Calculated properties

## Zn lattice diffusion in face-centred cubic Cu
r2SCAN results
remark: this method missed its lab check
migration barrier of the pair of substitutional Zn and a vacancy on Cu sites: 0.81 eV